First-principles data

Crystal, Symmetry, System, Method, Remark, Energy relative to the Amm2 ordering [meV/atom]
ordered Mg0.5Cd0.5S0.75Se0.25, C2, -, SCAN+rVV10, doubtful: it includes the strain energy of another functional's geometry, 0.242
Ti3TaNb2GeSi2, Cm, -, HSE, doubtful: it includes the strain energy of another functional's geometry, -0.061
CaY2Au2AgIn3, Imm2, -, HISS, doubtful: it includes the strain energy of another functional's geometry, -3.542
Mg2ZnAl, P1, -, LDA, doubtful: it includes the strain energy of another functional's geometry, -5.176
TaV3Ir2Co4, Pmc2_1, -, SevenNet-0 (machine-learned potential), "doubtful: the cells may differ in a second way, such as a distortion that only some of them made, so their differences needn't come from the stated change", -28.61
CdPb3SSe3, Imm2, "Imm2-ordered, unlike-pair fraction 50%", LDA, doubtful: it includes the strain energy of another functional's geometry, 10.25
ordered Cd0.5Hg0.25Zn0.25Se, Imm2, -, r²SCAN0, doubtful: it includes the strain energy of another functional's geometry, -1.132
Yb3Ag2HgGe3, Imm2, -, r²SCAN, -, 0.566
Ba2Mg6Si2Ge, Imm2, -, LDA, doubtful: it includes the strain energy of another functional's geometry, 0.100
ordered Mg3Si0.5Ge1.5, Immm, -, rSCAN, doubtful: it includes the strain energy of another functional's geometry, -1.424
Fe2CoNiB4, Cm, -, TM, doubtful: it includes the strain energy of another functional's geometry, -5.864
ordered Sc0.5In0.25Ga0.25N, Pm, -, GGA-PBEsol, -, -16.50
Cd2Hg2SeTe3, P1, -, HSE, doubtful: it includes the strain energy of another functional's geometry, 4.024
KTlInF7, Imma, "Imm2-ordered, unlike-pair fraction 0%", vdW-DF-cx, doubtful: it includes the strain energy of another functional's geometry, -1.736
ordered RbKZnSi0.5Ge0.5, Cm, "Cm-ordered, unlike-pair fraction 50%", PET-MAD-S 1.6 (machine-learned potential), -, -0.063
SrCaPtCuAl4, P1, -, HSE, doubtful: it includes the strain energy of another functional's geometry, 4.637
PbSnTe2, P1, -, rev-vdW-DF2, -, 0.050
Co2RuNiCu3, Fmm2, "I4mm-ordered, unlike-pair fraction 0%", r²SCAN, doubtful, -11.60
ordered Ge0.25Sn0.75Te0.25Se0.75, Immm, -, r²SCAN, "doubtful: the cells may differ in a second way, such as a distortion that only some of them made, so their differences needn't come from the stated change", 8.873
ordered Ta1.5Nb0.5Ru, P1, -, MACE-MPA-0 (machine-learned potential), -, -0.538
HfZr2Pt2NiAl3, Ima2, -, HSE, doubtful: it includes the strain energy of another functional's geometry, -6.223
NbVB2, P2_1/m, "P21/m-ordered, unlike-pair fraction 40%", RPA@r²SCAN, -, 3.543
ordered Ti2IrSi1.5Ge0.5, Cm, -, r²SCAN+SOC, doubtful: it includes the strain energy of another functional's geometry, -0.376
ordered In0.75Ga0.25P0.5As0.5, C2, -, r²SCAN, -, -0.724